Within RPBE//r2SCAN+rVV10, a rearranged model of amorphous SiO2 with OH termination in which chlorine replaces 2.8 OH groups per square nanometer (in-plane supercell area: 1.45 nm2) (remark: a rebuilt layer, which a real surface needn't reach; one patch of a glass that a learned potential made) is found to have a ΔE_vac vs. the unmodified surface (referenced to the potential deep in the slab) of 0.75 eV.